DFT results

[PET-MAD-S 1.6 (machine-learned potential)] MgHgS2 (space group P-4m2), -1.2% biaxial strain in the (001) plane: volume = 24.2 Å³/atom
[GGA-PBE] ZrNbN2 (space group P-6m2): volume = 11.3 Å³/atom
[GGA-PBEsol] Ga2NP (space group Cm), +2% uniaxial strain along [100]: volume = 15.5 Å³/atom
[r2SCAN+D3(BJ)] S3 Se1 W2 (space group P-3m1), P-3m1 ordered phase, 20% dissimilar pairs: volume = 18.6 Å³/atom
[LDA] N2 Sc1 Y1 (space group P3m1), at p = 3 GPa: volume = 14.6 Å³/atom
[PBE+D3(BJ)] As1 Br1 W1 (space group P-6m2), at p = 1.5 GPa: volume = 18.7 Å³/atom
[GGA-PBEsol] Al1 Ga2 In2 P5 (space group R3m), -1.2% (0001) biaxial strain: volume = 21.9 Å³/atom
[EAM (force field)] D022 TiAl3 (space group I4/mmm) (remark: doubtful: it relaxed to a cell whose proportions differ from the given one's by over 8%): volume = 17.1 Å³/atom